First-principles data

Task: estimate the PET-OMat-S (machine-learned potential) result for LiAlTe2 (space group I-42d).
Answer: directionally averaged lattice thermal conductivity κL at 300 K 5.642 W m-1 K-1, basal-plane (⊥ c) lattice thermal conductivity at T = 300 K 5.135 W m-1 K-1, c-axis lattice thermal conductivity at 300 K 6.655 W m-1 K-1 and isotopically pure lattice thermal conductivity κ_pure at 300 K, averaged over x, y and z 5.820 W m-1 K-1

Q: What does r²SCAN give for ordered Mg0.5Zn0.5Se (space group R3m, no. 160) (biaxial ε∥ = -1.5%, (0001) plane)?
A: The directionally averaged lattice thermal conductivity κL at 300 K is 13.91 W m-1 K-1, the basal-plane (⊥ c) lattice thermal conductivity at T = 300 K is 14.66 W m-1 K-1, the c-axis lattice thermal conductivity at 300 K is 12.41 W m-1 K-1 and the isotopically pure lattice thermal conductivity κ_pure at 300 K, averaged over x, y and z is 14.82 W m-1 K-1.

Q: What does PET-OMAD-S (machine-learned potential) give for GaAl2N3 (space group P4/nmm) (at 10 GPa)?
A: The directionally averaged lattice thermal conductivity κL at 300 K is 29.21 W m-1 K-1, the basal-plane (⊥ c) lattice thermal conductivity at T = 300 K is 31.95 W m-1 K-1, the c-axis lattice thermal conductivity at 300 K is 23.72 W m-1 K-1 and the isotopically pure lattice thermal conductivity κ_pure at 300 K, averaged over x, y and z is 29.42 W m-1 K-1.

Task: estimate the PET-OMat-S (machine-learned potential) result for Al2TeSe4 (space group I4/m, no. 87) (at 0.5 GPa).
Answer: directionally averaged lattice thermal conductivity κL at 300 K 4.758 W m-1 K-1, basal-plane (⊥ c) lattice thermal conductivity at T = 300 K 4.199 W m-1 K-1, c-axis lattice thermal conductivity at 300 K 5.875 W m-1 K-1 and isotopically pure lattice thermal conductivity κ_pure at 300 K, averaged over x, y and z 4.879 W m-1 K-1